| formula | symmetry | functional | result |
|---|---|---|---|
| Al2RhSc | Cmcm, No. 63 | r2SCAN meta-GGA | mean Bader charge (Sc) 1.58 e; mean Bader charge (Rh) -3.70 e; mean Bader charge (Al) 1.06 e |
| YPoBr | Pmmn, No. 59 | r2SCAN+rVV10 | electron mass (along b) 0.50 m_e; electron mass (along a) 0.84 m_e; electron mass (along c) 1.6 m_e |